PBEsol gives ZrNbRe2 (C2/m) an enthalpy of formation of -0.11 eV per atom. SCAN predicts that In2AlAsSb2 (I-4m2) (remark: doubtful: it includes the strain energy of another functional's geometry) has an enthalpy of formation of -0.22 eV per atom. PBE+D3 predicts that Si3Ge8C (Pm) has an enthalpy of formation of 0.22 eV per atom. PET-OMat-S (machine-learned potential) gives B2 PdTi (Pm-3m) an enthalpy of formation of -0.48 eV per atom. r²SCAN+rVV10 gives PtNi3Si4 (Pm) an enthalpy of formation of -0.53 eV per atom. PBE gives LaYTi2O6 (P4/mmm) an enthalpy of formation of -3.09 eV per atom. r2SCAN predicts that Ru4SbP (P4mm) has an enthalpy of formation of -0.01 eV per atom. r²SCAN+rVV10 gives Ru3Cu (Pmm2) an enthalpy of formation of 0.24 eV per atom. PBE gives Ti4Ni7Ge6 (Im-3m) (remark: doubtful: it includes the strain energy of another functional's geometry) an enthalpy of formation of -0.47 eV per atom. SCAN gives CaSrRu2O6 (Amm2) (remark: doubtful: it includes the strain energy of another functional's geometry) an enthalpy of formation of -2.09 eV per atom. r²SCAN+SOC gives CdHgSTe (P4/mmm) an enthalpy of formation of -0.27 eV per atom. MACE-MPA-0 (machine-learned potential) gives fluorite-type LaH2 (Fm-3m) an enthalpy of formation of -0.71 eV per atom. Experiment gives LaH2 (Fm-3m) a formation enthalpy of -0.698 eV/atom (298 K). r2SCAN predicts that Co2Ni2SiGe3 (Pm) (remark: doubtful: it includes the strain energy of another functional's geometry) has an enthalpy of formation of -0.26 eV per atom. PBE predicts that TaNiSi (F-43m) (remark: doubtful: it includes the strain energy of another functional's geometry) has an enthalpy of formation of -0.33 eV per atom. RPBE predicts that CaCu5-type YCu5 (P6/mmm) (remark: doubtful: it includes the strain energy of another functional's geometry) has an enthalpy of formation of -0.18 eV per atom. PET-OMAD-S (machine-learned potential) predicts that Au3In2Sb (C2/m) has an enthalpy of formation of -0.03 eV per atom.